First-principles data

NaBF4 in I-42m by an optimally tuned hybrid => theoretical electronic band gap 14.49 eV